Within rVV10, rhombohedral AgSb$_{2}$Te$_{4}$ (#166) (remark: without LO-TO splitting) is found to have a top zone-centre optical mode of 155 cm⁻¹.
Within MACE-MPA-0 (machine-learned potential), the H$_{i}^{×}$ defect in tetragonal Ag$_{3}$Hf (#129) (32-atom cell, Hf-rich) is found to have an energy of formation of -0.25 eV.
Within PBEsol, Cu2GeSeS2 (Cc) is found to have a V/N of 18.9 Å³/atom.
A (010) thin film of Ag$_{5}$Sn (about 9 Å thick ({110} on the underlying cubic axes), with Au for the outermost Ag) was studied in HSE06, where its vacuum work function equals 4.51 eV.
Within optB86b-vdW, Au substituting for Ni in WNi4 (C2/m) (1 in 24) (remark: doubtful: it includes the strain energy of another functional's geometry) is found to have a substitution energy of 0.75 eV.
Within BLYP, the Zr$_{Ta}$ defect in tetragonal PTa (#109) (1 in 18) (remark: doubtful: it includes the strain energy of another functional's geometry) is found to have a substitution energy of -0.62 eV.
Within r2SCAN, a (10$\bar{1}$0) thin film of Cu$_{3}$Ga$_{2}$Pd$_{4}$ (about 7 Å thick (on the ordered crystal's own axes), with Mn for the outermost Cu) is found to have a DOS near E$_{F}$ (about ±0.2 eV) of 0.382 states/eV per atom and a maximum local spin moment of 4.265 Bohr magnetons.
Within HSE06, the (101) face of tetragonal AlPo$_{2}$Tl (#140) (8.1 Å film) is found to have a CBM depth below vacuum of 3.38 eV.
The (001) face of orthorhombic MoSiTa (#62) (8.0 Å film) was studied in r2SCAN, where its vacuum work function equals 4.59 eV.
Within HSE06, a neutral Ta vacancy (site 2 of 5) in Ta5Nb3C4 (Cm) (36-atom cell, from the pure elements) (remark: doubtful: it includes the strain energy of another functional's geometry) is found to have an energy of formation of 5.85 eV.
A sheet of Sb6STe8 was studied in LDA (remark: doubtful), where its ionization potential (IP) equals 5.39 eV.
The Cd$_{Co}$ defect in face-centered cubic Co (1 in 27) was studied in r2SCAN, where its DOS near E$_{F}$ (about ±0.4 eV) equals 0.693 states/eV per atom, its spin polarisation of the electronic states near the Fermi level equals -65.54 %, its net spin magnetic moment per cell equals 47.91 Bohr magnetons and its maximum local spin moment equals 1.950 Bohr magnetons.